DFT results

Calculations on the recoil ejection of F from the surface of fluorinated (-111)-oriented surface of monoclinic-phase ZrO2 with fluorine at 18.0 atoms per square nanometre (T = 0 K, cell area A = 1.33 nm², E_recoil = 8.146 eV, outward and ⊥ surface, F bound to 2 substrate Zr atoms, height −0.86 Å relative to the topmost atom, single trajectory) with r2SCAN molecular dynamics yield a restoring force F acting on the recoiling F atom at 6.07 fs of 3.61 eV/Å, a restoring force F acting on the recoiling F atom at 12.95 fs of 3.44 eV/Å, a restoring force F acting on the recoiling F atom at 19.68 fs of 2.70 eV/Å, a restoring force F acting on the recoiling F atom at 29.31 fs of 1.81 eV/Å, a restoring force F acting on the recoiling F atom at 40.81 fs of 0.94 eV/Å and a restoring force F acting on the recoiling F atom at 53.88 fs of 0.41 eV/Å.